crystal & system & method & remark & removal energy (at the easiest site found, with any ligands taken from the surface) [eV] \\
\hline
monolayer H-terminated Ge(110) (one H per top Ge atom) after adsorbing 0.7 HF molecules per nm² & removal of one surface atom as GeHF(g), A = 1.36 nm² per surface cell & HSE06//r2SCAN+rVV10 & not checked against measurements; a rebuilt layer, which a real surface needn't reach; an upper bound & 3.32 \\